Relaxed structures from a DFT study of these cases:
- an O vacancy with added H near the interface of amorphous ZrO2 on amorphous Al2O3
- an O vacancy near the interface of amorphous ZrO2 on amorphous Al2O3

They can include metastable forms and reference structures, such as a clean host or a free molecule. Learned potentials proposed many of the starting structures, and made any amorphous part.

A periodic cell (Al52O157Zr40, charge -1, net moment 1 μB), relaxed in r2SCAN:
249
Lattice="11 0 0 0 11 0 0 0 23.5601" pbc="T T T"
O 0.708 4.502 0.123
Al 3.281 7.128 0.071
Zr 0.024 6.553 0.152
Zr 4.631 2.246 0.413
Zr 1.114 9.46 0.37
O 9.608 3.089 0.502
O 3.73 5.401 0.532
O 7.087 7.241 0.497
O 2.311 0.145 0.552
Zr 8.13 1.776 0.804
O 10.1 8.281 1.041
Zr 4.489 9.973 1.029
Zr 8.037 8.91 1.063
O 1.673 7.545 1.247
O 4.386 7.762 1.398
O 8.617 10.923 1.376
O 0.854 1.939 1.646
O 7.44 4.973 1.589
O 6.316 9.816 1.754
Zr 5.359 5.781 1.865
O 4.338 1.059 1.974
O 5.004 3.657 1.987
O 10.23 5.858 2.099
Zr 0.007 3.804 2.152
O 0.764 9.806 2.376
O 6.95 1.594 2.537
Zr 2.09 0.593 2.749
O 3.332 9.858 2.687
O 1.623 4.316 3.062
Zr 10.65 8.046 3.052
O 8.505 8.939 3.108
Zr 2.99 7.919 3.248
Zr 8.288 5.338 3.409
O 3.951 6.126 3.359
O 6.653 6.708 3.352
Zr 7.429 10.787 3.471
Zr 5.198 2.366 3.578
O 9.501 3.6 3.565
O 1.266 7.06 3.89
O 3.31 1.579 4.101
O 9.106 0.746 4.152
O 6.946 3.908 4.2
O 0.987 0.748 4.444
O 9.402 6.954 4.38
O 6.05 9.555 4.441
Zr 2.679 4.983 4.607
O 4.416 3.886 4.692
Zr 7.463 7.95 4.862
Zr 8.371 2.495 5.017
O 10.905 8.957 4.957
O 6.536 1.394 5.069
O 3.444 8.402 5.141
Zr 10.416 10.837 5.51
O 1.824 3.393 5.639
O 8.458 9.712 5.61
O 7.54 5.971 5.66
Zr 2.349 1.405 5.967
Zr 5.836 4.753 5.974
O 1.612 5.918 6.145
Zr 10.913 7.149 6.071
Zr 4.786 9.474 6.15
O 4.166 0.446 6.289
O 10.035 1.952 6.27
O 10.203 5.162 6.269
O 4.171 5.925 6.398
O 6.523 8.318 6.648
O 7.713 3.47 6.697
O 1.296 10.863 6.747
O 4.898 3.312 7.212
Zr 0.744 4.128 7.21
O 1.122 8.099 7.44
Zr 5.752 1.465 7.52
Zr 8.513 5.252 7.53
O 9.403 7.314 7.62
Zr 7.824 9.725 7.566
O 9.93 10.463 7.565
O 7.788 0.84 7.669
Zr 2.911 6.915 7.655
O 1.577 2.32 7.912
O 6.453 5.37 7.94
O 3.777 8.758 7.944
O 5.845 10.37 7.901
Zr 9.57 1.623 8.268
O 10.019 3.738 8.418
O 1.497 5.491 8.526
Zr 0.765 9.884 8.456
O 4.053 1.068 8.878
Zr 5.144 4.339 9.068
O 6.227 2.521 9.235
O 4.035 6.115 9.402
O 10.994 0.726 9.527
O 8.38 9.259 9.468
O 8.624 5.592 9.564
Zr 4.359 10.078 9.55
O 3.267 3.67 9.742
O 2.227 10.494 9.747
Zr 2.294 1.806 9.78
Zr 9.505 7.458 9.914
O 0.083 8.729 10.037
O 8.946 2.183 10.135
O 5.761 8.535 10.242
O 2.302 7.458 10.381
Zr 2.153 5.347 10.453
O 5.936 0.059 10.601
O 0.873 3.698 10.633
Zr 9.624 4.061 10.635
Zr 5.675 1.977 11.124
O 5.657 4.15 11.094
O 10.687 6.064 11.099
Zr 4.316 7.386 11.217
Zr 7.267 9.611 11.176
O 3.712 9.371 11.446
Zr 10.207 0.834 11.475
O 3.757 1.654 11.46
O 8.493 7.86 11.593
Zr 1.621 8.998 11.607
O 1.339 1.421 11.744
O 8.264 0.312 11.959
O 8.283 4.454 12.142
O 3.231 5.841 12.219
O 10.222 2.716 12.275
Al 6.575 5.079 12.252
O 10.962 10.108 12.332
Al 0.928 3.167 12.362
Al 2.781 1.215 12.903
Al 10.809 6.277 12.879
O 6.514 2.072 12.953
Al 7.576 7.307 13.088
O 1.148 7.458 13.076
O 0.709 4.769 13.224
O 6.954 9.064 13.153
O 2.127 10.476 13.437
Al 8.136 1.312 13.531
O 2.243 2.873 13.559
O 9.158 6.309 13.709
O 4.281 0.623 13.813
Al 2.721 6.581 13.789
O 9.836 0.738 13.889
O 6.63 4.617 14.014
Al 8.414 4.54 14.102
O 3.615 8.169 14.052
Al 0.336 10.674 14.08
Al 5.655 1.503 14.405
Al 3.613 10.008 14.415
O 8.66 2.816 14.465
O 4.398 5.849 14.65
O 7.05 0.424 14.733
Al 1.544 4.068 14.84
Al 6.867 9.644 14.832
O 6.778 7.329 14.925
O 0.863 1.189 15.106
Al 10.235 2.117 15.101
Al 4.924 7.508 15.161
Al 5.421 4.595 15.275
O 1.97 5.814 15.258
O 5.186 9.476 15.438
O 10.828 9.631 15.411
O 10.853 3.816 15.503
O 5.241 2.795 15.557
O 8.246 9.156 15.827
O 3.082 10.782 15.945
O 8.433 5.2 15.961
Al 8.216 7.284 16.074
Al 2.206 1.322 16.223
O 2.414 3.179 16.171
O 9.988 7.063 16.399
O 9.645 1.21 16.511
Al 9.329 10.407 16.534
Al 10.251 5.174 16.601
Al 0.057 8.44 16.69
O 4.302 7.345 16.829
O 5.848 4.871 17.047
Al 2.278 6.238 16.99
Al 4.354 10.288 17.164
Al 5.503 2.397 17.327
O 1.63 7.905 17.335
O 5.294 0.723 17.461
O 7.247 2.836 17.536
Al 7.638 4.647 17.488
O 0.726 5.486 17.536
Al 8.508 1.641 17.747
O 7.354 7.143 17.662
O 10.341 9.679 17.82
O 8.019 10.963 17.8
O 2.476 1.529 17.935
Al 2.526 3.373 17.961
Al 5.607 7.603 17.973
O 9.582 4.358 18.104
O 3.19 5.162 18.086
O 5.541 9.325 18.185
O 2.978 10.056 18.382
O 4.401 3.146 18.587
Al 4.904 4.963 18.627
Al 2.135 8.644 18.867
Al 6.888 10.218 18.883
O 1.149 3.525 19.133
Al 0.138 5.032 19.206
O 7.6 5.101 19.232
O 9.128 2.042 19.319
O 5.306 6.573 19.344
Al 2.675 0.488 19.438
Al 8 6.943 19.437
Al 10.681 10.359 19.42
O 9.73 6.838 19.646
O 0.845 0.613 19.736
O 7.662 8.829 19.688
Al 8.799 3.825 19.76
O 0.682 8.97 19.835
O 3.048 7.903 20.15
O 1.118 6.222 20.157
O 6.684 0.407 20.259
Al 0.976 2.286 20.382
O 5.329 4.424 20.445
O 2.73 1.981 20.471
Al 3.959 3.197 20.568
Al 0.001 7.534 20.589
O 9.436 10.77 20.569
Al 8.245 1.263 20.703
O 10.235 4.232 20.73
O 3.738 10.617 20.747
O 7.81 3.029 21.032
Al 2.687 6.296 20.99
Al 5.705 6.071 21.167
O 7.258 6.938 21.16
O 2.967 4.512 21.331
Al 5.262 0.273 21.433
Al 7.239 8.675 21.396
Al 3.955 8.861 21.373
O 5.05 2.21 21.58
O 5.653 9.349 21.689
Al 6.36 3.454 21.833
O 4.314 6.942 21.925
O 0.422 2.4 22.085
O 0.045 8.055 22.289
Al 9.499 10.615 22.325
O 8.435 1.001 22.471
Al 10.323 3.847 22.54
O 6.361 5.062 22.59
O 1.94 6.344 22.641
O 8.384 9.274 22.589
O 9.393 5.495 22.934
O 3.102 8.917 23.026
Al 2.473 4.539 23.101
O 0.043 10.948 23.059
O 5.098 0.344 23.212
O 2.746 2.768 23.422
Al 1.254 1.525 23.476
O 6.573 2.697 23.486
Al 7.729 5.695 23.517

A periodic cell (Al52O157Zr40, charge -2), relaxed in r2SCAN:
249
Lattice="11 0 0 0 11 0 0 0 23.5601" pbc="T T T"
O 0.721 4.491 0.071
Zr 0.053 6.564 0.138
Al 3.279 7.133 0.076
Zr 4.636 2.23 0.43
O 6.923 7.192 0.399
Zr 1.128 9.463 0.388
O 9.625 3.065 0.473
O 3.739 5.414 0.527
O 2.34 0.156 0.551
Zr 8.153 1.752 0.82
O 10.191 8.368 0.963
Zr 4.511 9.953 1.039
O 1.727 7.536 1.224
Zr 8.055 8.658 1.205
O 4.378 7.777 1.4
O 8.568 10.906 1.447
O 7.426 4.975 1.499
O 0.856 1.916 1.626
O 6.312 9.762 1.763
Zr 5.383 5.838 1.859
O 4.416 1.063 2.001
O 5.005 3.684 1.965
Zr 0.009 3.787 2.122
O 10.361 5.824 2.077
O 0.807 9.82 2.367
O 7.036 1.716 2.625
Zr 2.08 0.582 2.743
O 3.355 9.876 2.71
O 1.667 4.25 3.022
Zr 10.507 8.005 3.012
Zr 8.417 5.48 3.191
Zr 2.908 7.942 3.237
O 8.563 9.088 3.244
O 6.69 6.798 3.311
Zr 7.403 10.802 3.339
O 3.928 6.188 3.358
O 9.502 3.6 3.509
Zr 5.187 2.457 3.59
O 1.25 6.987 3.92
O 3.293 1.616 4.094
O 6.944 4.046 4.199
O 8.963 0.721 4.358
O 0.958 0.757 4.443
Zr 2.62 5.032 4.54
O 9.399 6.958 4.458
O 6.107 9.664 4.521
O 4.383 3.968 4.691
Zr 7.468 7.98 4.911
O 10.989 8.977 4.949
Zr 8.335 2.601 4.982
O 6.39 1.625 5.216
O 3.426 8.434 5.152
Zr 10.41 10.802 5.523
O 1.784 3.43 5.618
O 7.462 6.101 5.822
O 8.601 9.501 5.795
Zr 2.319 1.453 5.931
Zr 5.849 4.788 5.966
Zr 10.938 7.179 6.033
Zr 4.76 9.496 6.149
O 1.612 5.933 6.175
O 4.131 0.465 6.301
O 10.08 2.072 6.29
O 10.185 5.202 6.291
O 4.2 5.987 6.46
O 7.708 3.535 6.697
O 6.467 8.392 6.701
O 1.308 10.896 6.77
O 4.839 3.326 7.206
Zr 0.715 4.15 7.185
Zr 5.759 1.493 7.375
O 1.115 8.13 7.452
O 7.8 0.859 7.586
Zr 8.489 5.316 7.559
Zr 2.901 6.93 7.649
Zr 7.805 9.749 7.612
O 9.951 10.529 7.617
O 9.435 7.308 7.729
O 1.598 2.374 7.914
O 6.438 5.333 8.027
O 3.76 8.793 7.999
O 5.813 10.445 7.953
Zr 9.571 1.662 8.219
Zr 0.777 9.91 8.443
O 10.007 3.784 8.454
O 1.532 5.486 8.552
O 3.985 1.075 8.898
Zr 5.109 4.272 9.034
O 6.189 2.467 9.211
O 4.057 6.111 9.395
O 0.044 0.809 9.526
O 8.401 9.302 9.509
Zr 4.33 10.142 9.531
O 8.592 5.615 9.619
Zr 2.245 1.82 9.776
O 3.222 3.689 9.837
O 2.208 10.476 9.826
Zr 9.511 7.467 9.902
O 8.94 2.181 10.131
O 0.084 8.764 10.058
O 5.802 8.499 10.217
O 2.296 7.452 10.352
Zr 2.091 5.345 10.482
O 0.823 3.7 10.64
Zr 9.605 4.066 10.617
O 5.867 0.006 10.697
Zr 4.381 7.342 11.03
Zr 5.647 1.967 11.11
O 5.656 4.138 11.079
O 10.715 6.08 11.084
Zr 7.292 9.624 11.206
Zr 10.198 0.872 11.447
O 3.736 1.625 11.47
O 3.676 9.2 11.466
O 8.49 7.867 11.608
Zr 1.563 9.009 11.588
O 1.306 1.436 11.772
O 8.25 0.329 11.951
O 8.275 4.462 12.148
Al 6.571 5.071 12.232
O 3.297 5.938 12.197
O 10.193 2.732 12.291
O 10.937 10.12 12.313
Al 0.903 3.169 12.368
Al 2.761 1.222 12.911
O 6.485 2.068 12.947
Al 10.819 6.288 12.866
O 1.166 7.475 13.039
Al 7.585 7.311 13.098
O 0.742 4.793 13.191
O 6.953 9.064 13.169
O 2.112 10.467 13.398
Al 8.117 1.325 13.524
O 2.239 2.889 13.551
O 9.174 6.308 13.701
Al 2.769 6.59 13.798
O 4.242 0.632 13.851
O 9.815 0.739 13.884
O 6.63 4.651 13.997
Al 8.412 4.543 14.087
O 3.574 8.186 14.136
Al 0.316 10.678 14.064
Al 5.635 1.506 14.417
Al 3.578 10.001 14.422
O 8.638 2.818 14.468
O 7.043 0.434 14.725
O 4.402 5.879 14.661
Al 1.55 4.059 14.835
Al 6.869 9.662 14.841
O 6.785 7.32 14.927
O 0.854 1.184 15.085
Al 10.217 2.111 15.094
O 1.972 5.804 15.243
Al 4.927 7.539 15.191
Al 5.438 4.628 15.269
O 5.193 9.485 15.441
O 10.825 9.627 15.398
O 5.242 2.843 15.518
O 10.844 3.817 15.461
O 8.247 9.156 15.825
O 3.024 10.723 15.949
O 8.427 5.198 15.953
Al 8.214 7.283 16.087
Al 2.193 1.287 16.221
O 2.397 3.152 16.165
O 9.99 7.059 16.384
O 9.628 1.202 16.506
Al 9.33 10.399 16.539
Al 10.232 5.155 16.585
Al 0.06 8.437 16.681
O 4.353 7.38 16.86
O 5.868 4.868 17.041
Al 2.235 6.207 16.984
Al 4.369 10.265 17.141
O 5.25 0.746 17.279
Al 5.492 2.411 17.281
O 1.635 7.887 17.313
O 7.239 2.808 17.537
Al 7.654 4.61 17.489
O 0.699 5.463 17.522
O 7.382 7.152 17.683
Al 8.499 1.613 17.762
O 10.349 9.673 17.817
O 8.025 10.929 17.823
O 2.452 1.496 17.929
Al 2.528 3.34 17.955
Al 5.644 7.626 18.006
O 9.563 4.297 18.066
O 3.185 5.153 18.051
O 5.591 9.357 18.204
O 3.01 10.035 18.375
O 4.383 3.129 18.535
Al 4.896 4.956 18.604
Al 2.161 8.622 18.845
Al 6.966 10.151 18.958
O 1.143 3.508 19.115
Al 0.13 5.022 19.207
O 7.622 5.068 19.231
O 9.147 1.992 19.327
O 5.329 6.557 19.34
Al 2.683 0.461 19.437
Al 10.69 10.328 19.44
Al 8.028 6.895 19.46
O 9.771 6.765 19.603
O 0.854 0.583 19.743
Al 8.807 3.778 19.757
O 7.703 8.761 19.759
O 0.697 8.933 19.794
O 1.155 6.195 20.125
O 3.069 7.887 20.129
O 6.713 0.385 20.264
O 2.737 1.971 20.442
Al 0.982 2.266 20.37
O 5.329 4.388 20.38
Al 3.968 3.181 20.563
Al 0.027 7.497 20.558
O 9.448 10.704 20.608
Al 8.285 1.211 20.736
O 10.238 4.218 20.711
O 3.748 10.604 20.736
O 7.841 2.981 21.04
Al 2.711 6.284 20.985
Al 5.703 6.018 21.147
O 7.282 6.859 21.183
O 2.988 4.499 21.323
Al 5.278 0.24 21.435
Al 3.967 8.841 21.366
O 5.062 2.177 21.549
Al 7.247 8.595 21.486
O 5.667 9.324 21.65
Al 6.378 3.38 21.83
O 4.329 6.918 21.899
O 0.43 2.382 22.064
O 0.042 8.023 22.232
Al 9.481 10.517 22.387
O 8.442 0.934 22.497
Al 10.337 3.845 22.529
O 6.338 4.986 22.537
O 1.955 6.342 22.621
O 8.377 9.181 22.675
O 9.392 5.492 22.925
O 3.121 8.909 23.003
Al 2.493 4.536 23.098
O 0.045 10.932 23.06
O 5.098 0.322 23.205
O 2.76 2.762 23.409
Al 7.694 5.69 23.43
Al 1.26 1.511 23.463
O 6.581 2.637 23.485

A periodic cell (Al52HO157Zr40, net moment 1 μB), relaxed in r2SCAN:
250
Lattice="11 0 0 0 11 0 0 0 23.5601" pbc="T T T"
O 0.708 4.501 0.126
Zr 0.019 6.554 0.145
Al 3.276 7.127 0.089
Zr 4.629 2.231 0.424
Zr 1.117 9.46 0.383
O 9.611 3.081 0.506
O 3.725 5.396 0.542
O 7.104 7.264 0.451
O 2.312 0.143 0.565
Zr 8.136 1.768 0.821
O 10.109 8.283 1.034
Zr 8.045 8.916 1.068
Zr 4.495 9.967 1.052
O 1.675 7.54 1.253
O 4.387 7.752 1.416
O 8.633 10.921 1.381
O 7.427 4.986 1.577
O 0.856 1.94 1.651
O 6.327 9.818 1.763
Zr 5.341 5.764 1.88
O 4.347 1.042 1.984
O 4.996 3.643 2.002
O 10.223 5.86 2.094
Zr 0.011 3.807 2.158
O 0.756 9.806 2.383
O 6.959 1.585 2.561
O 3.324 9.847 2.701
Zr 2.086 0.589 2.756
O 1.617 4.311 3.088
Zr 10.635 8.044 3.053
O 8.511 8.93 3.11
Zr 2.977 7.907 3.259
Zr 8.282 5.331 3.395
O 3.94 6.108 3.371
O 6.65 6.704 3.352
Zr 7.438 10.773 3.497
Zr 5.201 2.351 3.59
O 9.5 3.603 3.565
O 1.241 7.07 3.91
O 9.112 0.762 4.147
O 3.299 1.585 4.099
O 6.946 3.91 4.21
O 9.387 6.94 4.383
O 6.037 9.532 4.433
O 0.991 0.747 4.458
Zr 2.692 4.958 4.629
O 4.423 3.859 4.725
Zr 7.456 7.931 4.862
Zr 8.369 2.502 5.021
O 10.875 8.958 4.964
O 6.536 1.394 5.098
O 3.428 8.375 5.153
Zr 10.41 10.846 5.501
O 8.418 9.747 5.585
O 1.831 3.377 5.672
O 7.517 5.967 5.692
Zr 2.357 1.391 5.977
Zr 5.829 4.729 6.015
O 1.609 5.905 6.148
Zr 10.921 7.148 6.062
Zr 4.786 9.451 6.136
O 4.184 0.426 6.242
O 10.027 1.956 6.283
O 10.194 5.173 6.29
O 4.17 5.912 6.391
O 6.526 8.306 6.649
O 7.707 3.465 6.713
O 1.305 10.856 6.759
Zr 0.728 4.123 7.22
O 4.885 3.292 7.266
O 1.11 8.089 7.448
Zr 5.736 1.433 7.497
Zr 8.495 5.258 7.539
O 9.919 10.458 7.538
Zr 2.909 6.893 7.648
O 9.374 7.342 7.625
Zr 7.821 9.717 7.554
O 7.776 0.833 7.695
O 1.525 2.308 7.949
O 3.776 8.732 7.943
O 5.833 10.349 7.885
O 6.439 5.326 7.995
Zr 9.554 1.622 8.274
O 9.998 3.745 8.425
Zr 0.735 9.888 8.45
O 1.499 5.483 8.534
O 3.968 1 8.784
Zr 5.15 4.282 9.146
O 6.163 2.42 9.287
O 4.014 6.078 9.406
O 8.401 9.312 9.479
Zr 4.321 10.049 9.528
O 10.896 0.674 9.564
O 8.626 5.606 9.578
Zr 2.346 1.813 9.764
O 3.254 3.665 9.814
O 2.189 10.457 9.783
Zr 9.507 7.478 9.887
O 0.09 8.719 10.039
O 8.932 2.224 10.154
O 5.8 8.505 10.238
O 2.303 7.465 10.411
O 5.912 0.007 10.519
Zr 2.123 5.375 10.467
O 0.832 3.737 10.617
Zr 9.658 4.097 10.62
O 10.701 6.092 11.085
Zr 7.244 9.6 11.146
Zr 5.88 1.868 11.209
O 5.747 4.04 11.152
Zr 4.351 7.353 11.192
O 3.726 9.336 11.448
Zr 10.124 0.9 11.496
O 3.919 1.6 11.453
O 8.505 7.875 11.573
Zr 1.601 9.045 11.57
O 1.398 1.465 11.69
O 8.022 0.556 11.971
O 8.314 4.469 12.156
Al 6.626 5.16 12.167
O 3.269 5.864 12.226
O 10.258 2.74 12.31
Al 0.966 3.181 12.334
O 10.905 10.156 12.29
Al 2.849 1.249 12.862
Al 10.838 6.303 12.86
Al 7.633 7.351 13.085
O 1.159 7.493 13.059
O 7.032 9.097 13.146
O 0.759 4.8 13.188
O 6.382 2.182 13.285
O 2.096 10.488 13.355
O 2.275 2.889 13.535
H 6.462 3.154 13.553
Al 8.07 1.31 13.65
O 9.186 6.337 13.699
Al 2.723 6.593 13.789
O 4.244 0.615 13.895
O 9.778 0.732 13.875
O 6.635 4.609 13.959
Al 0.314 10.688 14.044
Al 8.458 4.583 14.088
O 3.574 8.184 14.068
Al 3.53 9.99 14.374
O 8.64 2.843 14.476
O 4.415 5.922 14.668
O 7.059 0.365 14.792
Al 1.558 4.062 14.818
Al 6.891 9.585 14.843
Al 5.516 1.309 14.885
O 6.795 7.376 14.921
O 0.842 1.2 15.055
Al 10.232 2.138 15.07
Al 4.91 7.571 15.177
Al 5.447 4.695 15.281
O 1.982 5.803 15.256
O 10.838 3.848 15.448
O 5.177 9.485 15.399
O 10.825 9.648 15.389
O 5.205 2.961 15.54
O 8.417 5.231 15.943
O 8.27 9.151 15.856
O 2.943 10.657 15.926
Al 8.232 7.298 16.098
Al 2.174 1.273 16.206
O 2.365 3.14 16.166
O 10.007 7.067 16.391
O 9.648 1.236 16.493
Al 9.339 10.43 16.52
Al 10.245 5.178 16.585
Al 0.068 8.459 16.673
O 5.196 0.842 16.761
O 4.364 7.456 16.866
Al 2.229 6.215 16.994
O 5.88 4.916 17.062
Al 4.348 10.261 17.052
Al 5.475 2.502 17.263
O 1.638 7.901 17.326
O 7.226 2.825 17.524
Al 7.661 4.638 17.49
O 0.704 5.47 17.541
Al 8.525 1.668 17.743
O 7.382 7.19 17.688
O 10.353 9.703 17.805
O 8.02 10.993 17.802
O 2.518 1.489 17.915
Al 2.532 3.343 17.946
O 3.204 5.156 18.047
Al 5.656 7.706 18.011
O 9.549 4.329 18.059
O 5.622 9.476 18.145
O 3.058 10.053 18.38
O 4.413 3.129 18.565
Al 4.914 5.012 18.622
Al 2.175 8.646 18.849
Al 7.015 10.186 18.951
O 1.153 3.514 19.113
Al 0.147 5.034 19.22
O 7.611 5.099 19.232
O 9.129 2.054 19.322
O 5.332 6.626 19.349
Al 2.684 0.475 19.445
Al 10.699 10.359 19.415
Al 8.026 6.915 19.454
O 9.764 6.798 19.632
O 0.861 0.613 19.73
O 7.707 8.791 19.737
Al 8.804 3.829 19.766
O 0.704 8.967 19.805
O 1.149 6.218 20.145
O 6.692 0.425 20.242
O 3.06 7.909 20.156
O 2.745 1.988 20.448
Al 0.988 2.289 20.382
O 5.316 4.445 20.413
Al 3.965 3.209 20.574
Al 0.029 7.531 20.573
O 9.44 10.774 20.554
Al 8.255 1.28 20.711
O 10.249 4.228 20.72
O 3.741 10.62 20.759
O 7.819 3.042 21.043
Al 2.7 6.301 21.006
Al 5.705 6.07 21.172
O 7.282 6.901 21.179
O 2.97 4.512 21.339
Al 5.272 0.268 21.437
Al 7.252 8.63 21.449
Al 3.961 8.861 21.388
O 5.062 2.214 21.572
O 5.671 9.344 21.664
Al 6.368 3.443 21.855
O 4.319 6.942 21.934
O 0.429 2.399 22.082
O 0.044 8.047 22.271
Al 9.511 10.619 22.317
O 8.444 1.003 22.472
Al 10.325 3.842 22.546
O 6.342 5.051 22.591
O 1.941 6.345 22.646
O 8.402 9.281 22.594
O 9.391 5.483 22.927
O 3.112 8.915 23.039
O 0.057 10.947 23.049
Al 2.472 4.535 23.109
O 5.095 0.331 23.212
O 2.75 2.761 23.422
Al 1.254 1.521 23.481
O 6.572 2.682 23.499
Al 7.722 5.701 23.501
